Simulation summary

| crystal | symmetry | theory | result |
|---|---|---|---|
| Mg4Te3Se | P-4m2 | r²SCAN+rVV10 with independent particles and HSE06's gap, at long wavelengths | long-wave birefringence by independent particles 0.010; long-wave refractive index by independent particles 2.23 |
| VNa2O3 | Pnma | r2SCAN | energy of formation -2.33 eV per atom |
| GaCa2Si3 | Imm2 | isotropic Eliashberg theory in r²SCAN | superconducting temperature by isotropic Eliashberg theory 1.9 K |
| Ga2Zn3O6 | R3m | Boltzmann equation in r²SCAN | share of the lattice thermal conductivity that is tunnelling between modes at 300 K by the Boltzmann equation in r2SCAN 3.00 %; ratio of the best direction's lattice thermal conductivity to the worst's at 300 K by the Boltzmann equation in r2SCAN 1.18; lattice thermal conductivity in its worst direction at 300 K by the Boltzmann equation in r2SCAN 9.31 W/(m K); mean width of the phonons, as a share of their frequency, at 300 K by the Boltzmann equation in r2SCAN 2.80 %; mean lattice thermal conductivity at 300 K by the Boltzmann equation in r2SCAN 10.44 W/(m K); mean lattice thermal conductivity in r2SCAN at 300 K in grains of 20 nm 4.42 W/(m K) |